| Crystal | Space group | Case | Theory | Remark | Result |
|---|---|---|---|---|---|
| zinc-blende GaAs | #216 | gallium-site iridium, site fraction 1/16 | r2SCAN+rVV10 | - | theoretical HOMO-LUMO energy gap ΔE$_{HL}$ 0.000 eV |
| BaSiF$_6$ | #166 | (11$\bar{2}$0) surface plane, film 14.4 angstroms in thickness | r2SCAN | - | electron affinity 0.93 eV |
| InTaO$_3$ | #12 | (110) surface plane, film 12.5 angstroms in thickness | PBEsol | - | electron affinity 3.86 eV |
| Ni$_2$SiO$_4$ | #227 | nickel-site palladium, site fraction 1/8 | HSE06 | doubtful | theoretical largest energy gap near the Fermi level 2.510 eV; theoretical HOMO-LUMO energy gap ΔE$_{HL}$ 2.510 eV; M$_{tot}$ per cell 12 μ_B |
| Nb$_3$V$_2$N$_5$ | #187 | nitrogen-site arsenic (next to 3 Nb and 3 V), site fraction 1/20 | HSE06 | - | substitutional energy 4.79 eV |
| Zr$_2$Pt$_2$Te$_3$Se$_5$ | #6 | - | r2SCAN+rVV10 | - | electronic DOS in a window of about ±0.4 eV centered on the Fermi energy 0.184 states/eV per atom |
| Cs$_3$Y$_3$Zn$_3$BiSe$_8$ | #63 | well-separated dopants | SOGGA | doubtful: it includes the strain energy of another functional's geometry | energy change ΔE on forming the pair from isolated defects -0.346 eV |
| BaSbAs$_2$ | #12 | neutral barium vacancy, supercell size: 32 atoms, reference: pure elements | PBEsol | - | E$_{form}$ 3.69 eV |
| HfZr$_2$NbN$_4$ | #160 | (11$\bar{2}$0) surface plane, film 7.9 angstroms in thickness | MACE-MPA-0 (machine-learned potential) | - | surface formation energy 2.23 J/m2 |
| Co$_5$IrCu$_2$Al$_6$ | #6 | - | r2SCAN | - | theoretical bandgap 0.00 eV |
| Ni$_2$AgCuAl$_6$ | #156 | - | mBEEF | - | electronic DOS in a window of about ±0.2 eV centered on the Fermi energy 0.194 states/eV per atom |
| Sc$_{12}$GaAl$_3$ | #123 | neutral scandium vacancy (site 5 of 5), supercell size: 32 atoms, reference: pure elements | HSE06 | doubtful: it includes the strain energy of another functional's geometry | E$_{form}$ 1.31 eV |